formula	symmetry	system	method	remark	result
HfO2	Pca21	Si on Hf's site, charge +1, spin 1/2, about C1 symmetry, nucleus: O with 1 Si at 1.87 Å and 2 Hf at 2.10 to 2.23 Å, 2.23 Å from the atom with the most spin	DD-PBE0 on HSE06 geometries	the electron may be partly the host's own	isotropic ¹⁷O hyperfine coupling a -47.2 MHz; axial ¹⁷O hyperfine coupling b (A∥ = a + 2b) -42.2 MHz; quadrupole coupling eQVzz/h of ¹⁷O -3.25 MHz; net spin on the atom (in its Voronoi cell) 0.251 electrons
hexagonal La2O3	P-3m1, no. 164	O-site vacancy, charge -1, spin 1/2, on the O site with 6 La at a mean 2.73 Å, about C3v symmetry, nucleus: O with 4 La at 2.31 to 2.42 Å, 2.42 Å from the atom with the most spin, mean of 3 alike	r²SCAN on HSE06 geometries	this charge is never the stable one; the defect's images may have set the spin's place; in a test radical the isotropic part was over 25% off the all-electron value	isotropic ¹⁷O hyperfine coupling a -3.96 MHz; axial ¹⁷O hyperfine coupling b (A∥ = a + 2b) -3.43 MHz